cubic CrFe3 (Pm-3n); hybrid DFT (HSE06); calculated band gap: 0.00 eV
cubic CoAl2S4 (Fd-3m); hybrid DFT (HSE06); calculated band gap: 2.37 eV
trigonal CsIrZnH6 (P312); hybrid DFT (HSE06); calculated band gap: 3.80 eV
triclinic C11H12ClNO4 (P-1); r²SCAN+rVV10; calculated band gap: 2.49 eV
monoclinic SrCePuN3 (P21/m); hybrid DFT (HSE06); calculated band gap: 0.92 eV
La2TiPdAs2O2 (P-4m2); hybrid DFT (HSE06); calculated band gap: 0.62 eV
tetragonal SrCu2F8 (I-4); hybrid DFT (HSE06); calculated band gap: 3.93 eV
trigonal LaYAg2Pb2 (P3m1); hybrid DFT (HSE06); calculated band gap: 0.00 eV